Relaxed structures from a DFT study of a Si vacancy near the interface of HfO2/SiO2 on Si(110)

They can include metastable forms and reference structures, such as a clean host or a free molecule. Learned potentials proposed many of the starting structures, and made any amorphous part.

A periodic cell (H4Hf34O130Si121, charge -1, net moment 1 μB), relaxed in r2SCAN:
289
Lattice="10.8885 0 0 0 11.549 0 -0.6497 0.8591 35.8661" pbc="T T T"
Si 1.377 4.434 0.161
Si 6.741 4.047 0.314
Si 8.047 6.071 0.265
Si 6.735 8.05 0.289
Si 2.602 10.105 0.289
Si 2.593 2.399 0.442
Si 7.96 10.09 0.393
Si 1.229 0.46 0.546
Si 8.127 2.145 0.534
Si 6.559 0.441 0.562
Si 1.293 6.829 0.59
Si 3.742 6.272 2.07
Si 5.242 4.313 2.194
Si 5.317 8.041 2.21
Si 3.944 9.958 2.241
Si -0.009 4.124 2.274
Si 9.344 5.942 2.289
Si 10.773 7.835 2.278
Si 9.435 9.855 2.251
Si 10.764 0.254 2.421
Si 5.2 0.38 2.413
Si 9.507 2.232 2.398
Si 3.925 2.353 2.362
Si 6.7 0.291 4.223
Si 7.994 2.257 4.208
Si 6.596 4.189 4.164
Si 2.607 6.09 4.177
Si 7.998 6.059 4.203
Si 1.189 7.964 4.232
Si 6.65 7.988 4.165
Si 2.563 9.888 4.179
Si 8.051 9.882 4.189
Si 1.263 0.294 4.271
Si 2.55 2.278 4.261
Si 1.201 4.198 4.269
Si 5.307 0.278 6.125
Si 10.728 0.299 6.131
Si 3.944 2.211 6.146
Si 9.366 2.242 6.15
Si 5.287 4.141 6.122
Si 3.93 6.063 6.132
Si 9.36 6.071 6.131
Si 5.296 7.977 6.096
Si 3.944 9.898 6.108
Si 9.373 9.911 6.148
Si 10.741 4.164 6.198
Si 10.735 7.987 6.159
Si 1.227 0.277 8.015
Si 7.995 6.061 8.041
Si 6.62 7.972 8.032
Si 6.637 0.285 8.064
Si 2.586 2.205 8.068
Si 8.011 2.21 8.091
Si 1.218 4.127 8.13
Si 6.645 4.127 8.051
Si 2.589 6.043 8.091
Si 1.234 7.98 8.065
Si 2.591 9.904 8.054
Si 7.983 9.894 8.067
Si 10.706 0.249 9.866
Si 9.419 6.062 9.91
Si 5.276 0.275 9.985
Si 3.897 2.206 10.024
Si 9.41 2.191 10.01
Si 5.317 4.095 10.004
Si -0.131 7.987 9.972
Si 5.254 7.955 9.956
Si 3.915 9.898 10.029
Si 9.358 9.886 9.981
Si -0.151 4.138 10.066
Si 3.923 5.999 10.052
Si 6.857 4.078 11.817
Si 8.096 6.052 11.808
Si 6.707 7.934 11.787
Si 1.127 11.792 11.756
Si 2.373 2.229 11.857
Si 1.252 7.928 11.88
Si 8.037 9.88 11.949
Si 6.673 11.829 11.87
Si 8.12 2.113 11.987
Si 2.549 5.997 12.007
Si 2.531 9.906 11.975
Si 1.029 4.126 12.132
Si 5.375 4.145 13.546
Si 5.157 0.488 13.628
Si 3.831 2.389 13.61
Si 5.383 8.046 13.683
Si -0.12 11.745 13.712
Si 9.291 6.04 13.816
Si 4.065 6.05 13.823
Si -0.064 7.826 13.785
Si 9.493 9.726 13.849
Si 4.104 9.97 13.757
Si 9.232 1.933 14.122
Si 10.451 4.028 14.159
O 1.248 11.858 14.693
H 5.858 0.765 14.887
H 8.307 6.266 14.914
O 6.357 8.351 14.975
O 3.282 2.824 15.145
O 5.634 3.993 15.222
O 0.856 7.839 15.189
O 3.51 5.521 15.325
O 8.762 9.363 15.299
O 8.249 1.5 15.414
O 3.855 9.747 15.389
O 0.268 4.247 15.672
Si 4.107 4.069 15.862
Si 7.279 9.246 15.94
O 6.84 10.804 16.118
Si 1.25 11.546 16.265
O 0.422 10.165 16.433
Si 7.613 0.6 16.626
Si 0.929 8.634 16.582
Si 3.446 9.93 16.917
O 0.494 1.169 17.018
O 2.688 11.366 16.974
Si -0.12 4.508 17.206
O 2.423 8.692 17.21
O 9.412 5.393 17.364
O 7.197 8.505 17.363
O 6.526 1.423 17.534
O 4.048 3.942 17.456
O 8.782 11.661 17.648
O -0.044 8.002 17.682
O 1.074 5.252 18.017
O 10.415 3.18 18.057
O 4.535 9.928 18.119
Si 0.469 1.934 18.415
O 7.051 5.88 18.643
Si 8.642 5.753 18.716
O 1.932 2.311 19.023
Si 6.509 1.794 19.119
O 8.983 7.328 19.172
Hf 6.849 7.931 19.182
Si 10.485 7.995 19.235
O 7.312 3.154 19.358
Hf 3.649 3.704 19.362
Hf 9.118 11.129 19.497
Si 1.255 5.542 19.623
O -0.114 1.011 19.652
O 4.769 7.887 19.664
Si 4.226 9.465 19.665
O 5 2.048 19.76
O 2.84 5.572 19.872
O 7.718 9.612 19.893
O 7.252 0.599 19.98
O 0.589 6.984 20.004
O 10.383 9.439 19.963
O 8.994 4.983 20.099
O 2.731 9.788 20.136
O 0.577 4.363 20.492
O 5.023 4.766 20.512
Hf 6.997 4.54 20.737
O 5.231 10.093 20.764
O 6.699 6.71 21.022
Hf 1.614 1.45 21.083
O 2.996 2.943 21.158
Hf 4.486 6.621 21.429
O 9.038 11.28 21.537
Hf 6.914 10.747 21.615
O 3.178 12.012 21.802
Hf 10.091 4.651 21.934
Hf 4.586 2.091 22.008
O 3.083 7.943 22.016
O 0.727 11.179 21.989
O 6.389 3.04 22.063
O 9.546 7.418 22.091
Hf 2.492 9.976 22.15
Hf 9.999 9.407 22.219
O 8.068 5.007 22.544
O 7.806 9.193 22.605
O 5.653 11.983 22.629
O 9.447 2.856 22.685
O 1.014 2.138 22.84
O 3.399 5.552 22.811
Hf 7.729 7.112 22.818
O 0.945 8.76 22.944
O 0.519 5.524 23.008
O 5.603 7.388 23.122
Hf 10.14 0.854 23.229
Hf 1.781 6.958 23.459
O 3.742 2.866 23.745
Hf 7.58 2.884 23.747
O 3.78 9.981 23.775
O 8.231 0.949 23.887
O 9.8 10.46 23.88
O 5.961 4.66 24.45
Hf 3.995 4.817 24.562
O 6.285 10.086 24.61
Hf 4.979 11.638 24.584
Hf 4.876 8.458 24.661
O 6.033 1.853 24.77
Hf 1.911 2.252 24.761
O 8.332 6.719 24.756
O 3.323 7.097 24.839
O 0.187 1.084 25.012
O 3.135 0.708 25.263
O 2.074 4.236 25.305
O 0.692 6.782 25.359
Hf 8.283 10.478 25.377
O 7.947 3.49 25.644
Hf 7.146 5.42 26.011
O 5.851 7.043 26.017
O 9.755 9.191 25.988
Hf 9.807 7.312 26.121
O 8.865 11.944 26.486
O 5.313 11.77 26.644
Hf 6.402 2.325 26.719
O 3.869 5.407 26.679
O 4.543 9.207 26.656
Hf 1.73 5.665 26.838
O 1.592 1.961 26.869
O 7.378 9.698 27.005
Hf -0.107 11.948 27.041
O 4.362 2.536 27.155
O 8.572 6.113 27.327
Hf 3.264 0.721 27.417
O 6.196 4.258 27.379
O 0.125 4.604 27.527
Hf 4.49 7.311 27.521
O 1.73 10.759 27.451
O 2.477 7.527 27.668
O -0.077 7.322 27.967
Hf 5.817 10.161 27.964
Hf 4.372 4.14 28.423
Hf 1.121 8.956 28.368
O -0.432 1.639 28.463
O 6.719 1.692 28.528
O 2.431 4.508 28.491
O 10.323 10.314 28.482
Hf 1.014 2.965 28.645
Hf 9.739 5.602 28.975
O 5.469 8.447 28.985
O 4.299 11.376 29.012
O 4.922 6.003 29.063
O 2.625 1.77 29.228
O 7.876 11.218 29.456
O 8.21 4.558 29.71
Si 9.323 10.506 29.755
Si 7.233 1.102 29.923
O 0.107 4.216 30.055
O 1.636 8.773 30.209
O 4.643 3.233 30.303
O 8.876 9.074 30.255
Hf 4.068 1.091 30.588
O 8.319 2.086 30.564
O 9.721 6.731 30.588
Hf 5.401 7.131 30.701
O 5.998 0.837 30.917
O 10.148 11.319 30.861
Si 8.137 3.635 31.031
O 7.23 7.383 31.342
Si 8.781 7.843 31.285
O 3.965 8.259 31.358
O 0.347 2.107 31.463
Si -0.001 3.691 31.604
Si 2.38 8.319 31.613
Si 5.168 3.959 31.712
O 4.82 5.508 31.722
O 6.763 3.783 31.848
O 9.363 3.928 32.06
O 1.856 6.884 32.137
O 3.192 11.729 32.072
Si -0.351 12.301 32.064
O 1.116 4.396 32.496
O 9.259 8.4 32.747
O 4.418 3.009 32.806
O 2.081 9.405 32.755
O 9.22 1.112 32.92
O 0.736 11.593 33.004
Si 2.216 10.967 33.121
Si 1.138 5.877 33.184
O -0.422 6.274 33.339
Si 9.747 7.534 34.035
Si 4.399 3.029 34.447
Si 8.989 1.235 34.512
O 1.761 5.789 34.659
O 2.705 11.056 34.674
O 8.154 2.566 34.924
O 2.874 3.016 34.947
O 5.161 4.405 34.882
O 8.451 7.047 34.865
O 5.128 1.684 34.996
O -0.063 8.277 35.022
H 5.189 8.914 34.958
O 8.268 11.399 34.972
O -0.429 1.405 35.129
H -0.502 4.802 35.326

A periodic cell (H4Hf34O130Si121, charge -2), relaxed in r2SCAN:
289
Lattice="10.8885 0 0 0 11.549 0 -0.6497 0.8591 35.8661" pbc="T T T"
Si 1.54 4.752 0.212
Si 0.819 7.271 0.208
Si 2.606 9.972 0.201
Si 6.721 3.971 0.349
Si 7.984 5.979 0.261
Si 6.701 7.973 0.278
Si 2.549 2.468 0.413
Si 7.904 10.043 0.356
Si 1.262 0.413 0.517
Si 6.525 0.398 0.53
Si 8.12 2.09 0.519
Si 3.796 5.937 2.037
Si 0.032 4.197 2.225
Si 5.258 7.842 2.185
Si 10.595 7.862 2.204
Si 3.93 9.808 2.188
Si 3.91 2.244 2.331
Si 9.56 2.248 2.341
Si 5.323 4.136 2.291
Si 9.284 5.916 2.282
Si 9.334 9.886 2.262
Si 10.762 0.234 2.386
Si 5.16 0.256 2.375
Si 2.633 6.003 4.122
Si 1.179 7.883 4.1
Si 6.616 7.92 4.134
Si 2.548 9.811 4.126
Si 1.253 0.225 4.245
Si 6.667 0.25 4.193
Si 2.533 2.211 4.232
Si 8.054 2.178 4.188
Si 6.654 4.07 4.214
Si 7.972 5.996 4.209
Si 7.984 9.843 4.197
Si 1.195 4.145 4.254
Si 5.284 0.238 6.1
Si 10.738 0.219 6.121
Si 3.92 2.164 6.13
Si 9.386 2.156 6.145
Si 5.276 4.084 6.12
Si 3.907 6.01 6.109
Si 9.362 6.011 6.111
Si 5.28 7.919 6.075
Si 10.749 7.918 6.077
Si 3.929 9.841 6.068
Si 9.368 9.84 6.116
Si 10.735 4.096 6.182
Si 1.23 0.217 8.005
Si 6.628 0.229 8.034
Si 6.638 4.077 8.041
Si 7.992 6.012 8.021
Si 1.23 7.928 8.014
Si 6.61 7.92 8.01
Si 2.592 9.849 8.028
Si 7.981 9.836 8.042
Si 2.573 2.158 8.057
Si 8.004 2.154 8.071
Si 1.211 4.08 8.117
Si 2.588 5.992 8.076
Si 9.412 6.02 9.894
Si -0.133 7.942 9.935
Si 5.252 7.909 9.944
Si 10.702 11.752 9.851
Si 9.403 2.146 9.992
Si 3.894 2.162 10.009
Si 5.313 4.054 9.996
Si 3.914 5.957 10.043
Si 3.912 9.85 10.008
Si 9.352 9.84 9.96
Si 5.272 11.777 9.96
Si -0.159 4.095 10.052
Si 1.121 11.757 11.743
Si 2.373 2.192 11.849
Si 6.852 4.043 11.809
Si 8.093 6.018 11.797
Si 6.701 7.898 11.781
Si 6.668 11.792 11.847
Si 1.242 7.892 11.858
Si 8.033 9.844 11.931
Si 8.114 2.077 11.972
Si 2.545 5.962 12.001
Si 2.523 9.867 11.955
Si 1.026 4.09 12.12
Si 5.373 4.115 13.541
Si 5.154 0.452 13.606
Si 3.83 2.357 13.604
Si 5.378 8.018 13.679
Si 4.092 9.939 13.739
Si -0.128 11.722 13.7
Si 4.059 6.019 13.816
Si 9.29 6.016 13.804
Si -0.071 7.808 13.771
Si 9.483 9.705 13.833
Si 9.225 1.911 14.108
Si 10.45 4.005 14.147
O 1.236 11.845 14.689
H 5.864 0.709 14.864
H 8.309 6.24 14.906
O 6.34 8.342 14.982
O 3.286 2.789 15.149
O 5.635 3.965 15.222
O 0.841 7.836 15.187
O 3.507 5.491 15.324
O 8.752 9.354 15.291
O 8.246 1.486 15.413
O 3.843 9.735 15.379
O 0.255 4.232 15.672
Si 4.107 4.041 15.854
Si 7.272 9.237 15.936
O 6.837 10.794 16.14
Si 1.243 11.543 16.26
O 0.411 10.166 16.444
Si 7.611 0.596 16.628
Si 0.917 8.633 16.576
Si 3.438 9.923 16.904
O 0.498 1.171 17.02
O 2.683 11.361 16.968
Si -0.13 4.505 17.201
O 2.412 8.689 17.207
O 9.404 5.394 17.368
O 7.196 8.498 17.364
O 6.529 1.426 17.539
O 4.05 3.926 17.453
O -0.05 8.005 17.687
O 8.781 11.665 17.656
O 1.061 5.253 18.015
O 10.409 3.181 18.062
O 4.527 9.925 18.111
Si 0.471 1.939 18.414
Si 8.64 5.761 18.72
O 7.049 5.887 18.656
O 1.931 2.324 19.026
Si 6.51 1.806 19.121
O 8.98 7.336 19.178
Hf 6.85 7.943 19.185
Si 10.483 8.004 19.24
O 7.31 3.168 19.361
Hf 3.65 3.716 19.358
Hf 9.12 11.139 19.502
Si 1.249 5.546 19.619
O -0.11 1.019 19.655
O 4.769 7.903 19.674
Si 4.223 9.481 19.662
O 5.002 2.061 19.766
O 2.834 5.579 19.862
O 7.716 9.625 19.896
O 7.256 0.615 19.986
O 0.584 6.987 20.007
O 10.383 9.446 19.971
O 8.995 4.995 20.105
O 2.73 9.804 20.137
O 0.575 4.37 20.498
O 5.02 4.786 20.514
Hf 6.994 4.558 20.74
O 5.23 10.12 20.756
O 6.7 6.726 21.03
Hf 1.611 1.473 21.087
O 2.996 2.962 21.158
Hf 4.488 6.641 21.437
O 9.035 11.295 21.543
Hf 6.911 10.766 21.618
O 3.176 12.034 21.802
Hf 10.092 4.672 21.939
Hf 4.585 2.114 22.011
O 3.083 7.965 22.021
O 0.725 11.201 21.996
O 6.386 3.064 22.071
O 9.543 7.438 22.102
Hf 9.993 9.43 22.232
Hf 2.49 9.998 22.15
O 8.067 5.025 22.548
O 7.801 9.212 22.612
O 5.652 12.005 22.632
O 9.449 2.881 22.693
O 1.015 2.162 22.845
O 3.4 5.576 22.816
Hf 7.729 7.128 22.83
O 0.944 8.782 22.949
O 0.521 5.546 23.011
O 5.603 7.414 23.124
Hf 10.142 0.878 23.241
Hf 1.781 6.982 23.468
O 3.744 2.893 23.748
Hf 7.58 2.914 23.756
O 3.776 10.012 23.775
O 8.233 0.979 23.893
O 9.801 10.489 23.891
O 5.963 4.688 24.464
Hf 3.999 4.843 24.569
O 6.281 10.121 24.619
Hf 4.968 11.672 24.591
Hf 4.877 8.491 24.66
O 6.038 1.879 24.777
Hf 1.904 2.288 24.772
O 8.337 6.723 24.764
O 3.329 7.128 24.84
O 0.188 1.124 25.021
O 3.125 0.75 25.27
O 2.072 4.273 25.305
O 0.693 6.81 25.368
Hf 8.276 10.52 25.396
O 7.948 3.521 25.652
Hf 7.148 5.45 26.034
O 5.858 7.082 26.02
O 9.711 9.199 25.983
Hf 9.805 7.326 26.138
O 8.881 11.99 26.487
O 4.529 9.245 26.644
O 5.29 11.811 26.643
Hf 6.404 2.353 26.731
O 3.876 5.435 26.676
Hf 1.732 5.689 26.847
O 1.585 2.02 26.889
O 7.366 9.786 27.037
Hf -0.102 12.012 27.064
O 4.37 2.58 27.164
O 8.569 6.148 27.349
Hf 3.255 0.78 27.433
O 6.209 4.284 27.404
O 1.737 10.814 27.449
Hf 4.48 7.346 27.515
O 0.126 4.66 27.562
O 2.467 7.556 27.654
O -0.093 7.384 27.987
Hf 5.776 10.207 27.966
Hf 4.379 4.183 28.438
Hf 1.126 9.006 28.365
O -0.437 1.706 28.48
O 6.762 1.685 28.515
O 2.437 4.55 28.499
O 10.341 10.365 28.481
Hf 1.008 3.026 28.698
Hf 9.742 5.676 29.028
O 5.44 8.489 28.971
O 4.301 11.437 29.016
O 4.914 6.049 29.059
O 2.631 1.832 29.246
O 7.952 11.275 29.527
O 8.21 4.629 29.743
Si 9.399 10.575 29.803
Si 7.275 1.15 29.938
O 0.125 4.306 30.099
O 1.675 8.834 30.187
O 4.674 3.291 30.305
O 8.999 9.153 30.353
Hf 4.097 1.156 30.602
O 8.331 2.167 30.576
O 9.712 6.788 30.645
Hf 5.391 7.185 30.704
O 10.285 11.42 30.835
O 6.024 0.889 30.912
Si 8.143 3.706 31.067
O 7.221 7.473 31.273
Si 8.781 7.91 31.355
O 3.997 8.359 31.361
O 0.366 2.217 31.509
Si 2.408 8.389 31.605
Si 0.011 3.801 31.665
Si 5.172 4.011 31.734
O 4.822 5.56 31.725
O 6.767 3.841 31.88
Si -0.294 0.829 32.085
O 9.364 4.012 32.096
O 1.914 6.937 32.093
O 3.241 11.758 32.052
O 1.106 4.513 32.572
O 2.064 9.471 32.733
O 4.407 3.038 32.791
O 9.236 1.095 32.907
O 9.115 8.431 32.856
O 0.806 11.692 33.02
Si 2.269 11.023 33.127
Si 1.189 6.017 33.226
O -0.341 6.493 33.361
Si 9.654 7.586 34.177
Si 4.356 3.037 34.446
Si 8.974 1.176 34.507
O 1.893 5.994 34.664
O 2.791 11.125 34.654
O 8.349 6.838 34.819
O 8.137 2.508 34.902
O 2.82 3.041 34.901
O 5.122 4.399 34.901
H 5.164 8.839 34.938
O 8.238 11.338 34.939
O 5.085 1.689 34.979
O -0.453 1.325 35.134
H -0.318 5.074 35.347
O 1.232 9.382 35.772

A periodic cell (H4Hf34O130Si121, charge -1, net moment 1 μB), relaxed in r2SCAN:
289
Lattice="10.8885 0 0 0 11.549 0 -0.6497 0.8591 35.8661" pbc="T T T"
Si 1.468 4.645 0.186
Si 0.837 7.271 0.216
Si 2.61 9.977 0.184
Si 6.73 3.974 0.326
Si 7.984 5.989 0.265
Si 6.71 7.989 0.256
Si 7.905 10.058 0.346
Si 2.548 2.432 0.407
Si 1.246 0.398 0.507
Si 6.517 0.406 0.518
Si 8.12 2.088 0.505
Si 0.009 4.181 2.225
Si 5.311 7.948 2.19
Si 10.592 7.86 2.201
Si 3.908 9.851 2.192
Si 3.891 2.244 2.335
Si 9.544 2.235 2.34
Si 5.354 4.088 2.281
Si 9.278 5.916 2.284
Si 3.978 5.997 2.287
Si 9.332 9.886 2.253
Si 10.761 0.23 2.386
Si 5.166 0.275 2.375
Si 1.153 7.916 4.112
Si 2.545 9.827 4.141
Si 6.659 0.257 4.201
Si 2.528 2.213 4.245
Si 8.047 2.179 4.192
Si 6.654 4.081 4.237
Si 2.573 6.022 4.187
Si 7.973 6.004 4.214
Si 6.63 7.936 4.163
Si 7.996 9.861 4.197
Si 1.24 0.232 4.251
Si 1.173 4.133 4.253
Si 5.281 0.242 6.111
Si 10.731 0.23 6.129
Si 3.913 2.165 6.141
Si 5.266 4.085 6.132
Si 3.911 6.019 6.136
Si 9.354 6.021 6.123
Si 5.275 7.933 6.088
Si 10.735 7.931 6.093
Si 3.921 9.851 6.082
Si 9.359 9.854 6.13
Si 9.374 2.165 6.153
Si 10.724 4.104 6.19
Si 1.221 0.225 8.013
Si 6.621 0.237 8.046
Si 7.984 6.019 8.032
Si 1.221 7.938 8.026
Si 6.605 7.928 8.023
Si 2.584 9.857 8.04
Si 2.566 2.162 8.066
Si 7.996 2.161 8.08
Si 1.202 4.083 8.124
Si 6.631 4.083 8.053
Si 2.574 5.998 8.092
Si 7.973 9.846 8.053
Si 9.406 6.027 9.902
Si -0.142 7.95 9.945
Si 10.693 11.758 9.858
Si 3.887 2.168 10.018
Si 9.395 2.151 10
Si 5.306 4.058 10.005
Si 5.245 7.917 9.952
Si 9.345 9.847 9.97
Si 3.905 9.857 10.018
Si 5.265 11.784 9.971
Si -0.168 4.1 10.059
Si 3.911 5.963 10.051
Si 1.115 11.761 11.748
Si 6.849 4.048 11.815
Si 8.088 6.023 11.803
Si 6.697 7.903 11.785
Si 2.364 2.197 11.852
Si 1.236 7.898 11.864
Si 8.028 9.85 11.94
Si 6.662 11.797 11.856
Si 8.108 2.082 11.98
Si 2.537 5.968 12.004
Si 2.517 9.873 11.963
Si 1.019 4.096 12.125
Si 5.365 4.12 13.541
Si 5.146 0.459 13.614
Si 3.822 2.363 13.606
Si 5.375 8.024 13.683
Si 4.091 9.944 13.747
Si -0.13 11.729 13.706
Si 4.056 6.026 13.819
Si 9.283 6.02 13.811
Si -0.076 7.81 13.778
Si 9.482 9.71 13.842
Si 9.221 1.915 14.117
Si 10.442 4.01 14.156
O 1.237 11.856 14.684
H 5.858 0.722 14.868
H 8.296 6.245 14.907
O 6.346 8.345 14.975
O 3.276 2.798 15.143
O 5.626 3.97 15.216
O 0.844 7.833 15.183
O 3.5 5.496 15.318
O 8.751 9.354 15.293
O 8.24 1.489 15.41
O 3.844 9.73 15.381
O 0.256 4.239 15.669
Si 4.099 4.046 15.857
Si 7.271 9.24 15.941
O 6.836 10.798 16.127
Si 1.245 11.546 16.257
O 0.416 10.166 16.422
Si 7.61 0.595 16.631
Si 0.918 8.633 16.575
Si 3.439 9.923 16.909
O 0.497 1.17 17.016
O 2.686 11.362 16.959
Si -0.127 4.509 17.204
O 2.412 8.689 17.205
O 9.406 5.395 17.364
O 7.192 8.498 17.363
O 6.527 1.425 17.537
O 4.045 3.928 17.451
O 8.783 11.661 17.649
O -0.055 8.011 17.68
O 1.066 5.258 18.011
O 10.413 3.181 18.056
O 4.528 9.926 18.111
Si 0.473 1.938 18.413
Si 8.642 5.76 18.718
O 7.051 5.886 18.651
O 1.934 2.32 19.022
Si 6.511 1.805 19.121
O 8.982 7.335 19.175
Hf 6.851 7.94 19.189
Si 10.483 8.005 19.236
O 7.312 3.167 19.357
Hf 3.651 3.716 19.363
Hf 9.121 11.139 19.501
Si 1.254 5.55 19.616
O -0.11 1.017 19.651
O 4.771 7.901 19.671
Si 4.226 9.479 19.663
O 5.004 2.06 19.763
O 2.839 5.581 19.859
O 7.718 9.623 19.893
O 7.257 0.612 19.982
O 0.591 6.993 19.999
O 10.384 9.448 19.966
O 8.998 4.992 20.101
O 2.732 9.802 20.136
O 0.579 4.375 20.493
O 5.024 4.782 20.514
Hf 6.999 4.554 20.739
O 5.232 10.115 20.756
O 6.704 6.724 21.028
Hf 1.615 1.466 21.084
O 2.998 2.959 21.156
Hf 4.491 6.639 21.435
O 9.038 11.293 21.54
Hf 6.915 10.762 21.616
O 3.18 12.03 21.802
Hf 10.097 4.668 21.937
Hf 4.59 2.11 22.006
O 3.087 7.962 22.022
O 0.728 11.198 21.993
O 6.392 3.06 22.069
O 9.548 7.435 22.097
Hf 9.998 9.426 22.229
Hf 2.493 9.994 22.15
O 8.072 5.023 22.546
O 7.805 9.208 22.609
O 5.658 12.003 22.63
O 9.452 2.876 22.69
O 1.018 2.16 22.84
O 3.404 5.572 22.813
Hf 7.735 7.125 22.829
O 0.948 8.778 22.948
O 0.524 5.543 23.011
O 5.608 7.407 23.123
Hf 10.146 0.875 23.238
Hf 1.784 6.978 23.466
O 3.75 2.889 23.744
Hf 7.585 2.909 23.754
O 3.781 10.007 23.774
O 8.238 0.973 23.896
O 9.804 10.484 23.888
O 5.972 4.685 24.463
Hf 4.007 4.839 24.562
O 6.285 10.117 24.619
Hf 4.973 11.668 24.584
Hf 4.881 8.485 24.656
O 6.044 1.875 24.779
Hf 1.909 2.286 24.762
O 8.345 6.724 24.765
O 3.332 7.119 24.841
O 0.194 1.118 25.018
O 3.129 0.747 25.264
O 2.081 4.27 25.302
O 0.697 6.811 25.37
Hf 8.282 10.521 25.392
O 7.956 3.517 25.651
Hf 7.157 5.445 26.03
O 5.866 7.077 26.02
O 9.72 9.204 25.987
Hf 9.809 7.331 26.138
O 8.887 11.988 26.49
O 4.534 9.236 26.644
O 5.288 11.804 26.639
Hf 6.415 2.349 26.728
O 3.886 5.43 26.675
Hf 1.742 5.689 26.837
O 1.592 2.017 26.881
O 7.374 9.787 27.038
Hf -0.097 12.003 27.059
O 4.38 2.574 27.163
Hf 3.26 0.775 27.421
O 6.22 4.279 27.404
O 8.576 6.147 27.351
O 1.745 10.806 27.449
Hf 4.491 7.339 27.513
O 0.131 4.662 27.558
O 2.476 7.551 27.655
O -0.09 7.387 27.994
Hf 5.778 10.203 27.955
Hf 4.385 4.18 28.428
Hf 1.14 8.999 28.366
O -0.422 1.695 28.483
O 6.768 1.665 28.511
O 2.443 4.552 28.496
O 10.353 10.357 28.485
Hf 1.017 3.023 28.676
Hf 9.753 5.678 29.02
O 5.449 8.487 28.975
O 4.304 11.429 29.013
O 4.927 6.045 29.06
O 2.641 1.835 29.238
O 7.973 11.272 29.545
O 8.218 4.639 29.75
Si 9.417 10.569 29.805
Si 7.285 1.145 29.937
O 0.13 4.293 30.093
O 1.687 8.815 30.196
O 4.686 3.288 30.301
O 9.018 9.15 30.367
Hf 4.106 1.152 30.582
O 8.338 2.169 30.572
O 9.732 6.778 30.656
Hf 5.411 7.188 30.695
O 10.315 11.401 30.843
O 6.031 0.89 30.912
Si 8.151 3.707 31.065
O 7.238 7.474 31.296
Si 8.799 7.901 31.355
O 4.011 8.346 31.378
O 0.381 2.207 31.519
Si 2.422 8.387 31.61
Si 0.019 3.788 31.653
Si 5.185 4.014 31.72
O 4.838 5.563 31.724
O 6.777 3.837 31.887
Si -0.279 0.82 32.083
O 9.376 4.001 32.098
O 1.926 6.944 32.138
O 3.244 11.776 32.053
O 1.119 4.5 32.562
O 2.079 9.478 32.736
O 4.409 3.054 32.789
O 9.241 1.087 32.897
O 9.149 8.42 32.866
O 0.809 11.694 33.045
Si 2.278 11.031 33.117
Si 1.194 5.992 33.225
O -0.343 6.446 33.38
Si 9.669 7.56 34.17
Si 4.353 3.044 34.429
Si 8.967 1.181 34.485
O 1.854 5.941 34.693
O 2.802 11.126 34.654
O 8.359 6.848 34.837
O 8.124 2.509 34.887
O 2.819 3.039 34.901
O 5.107 4.408 34.908
H 5.144 8.848 34.941
O 8.237 11.343 34.932
O 5.079 1.697 34.974
O -0.472 1.344 35.139
H -0.397 5.001 35.332
O 1.256 9.371 35.786
